When Co2FeAl in Fm-3m is calculated with SevenNet-0 (machine-learned potential), the volume per atom is 11.6 Å^3/atom. We ran DFT (r2SCAN) on Pd3Co5Si8 in Cm and found that its volume per atom is 12.7 Å^3/atom.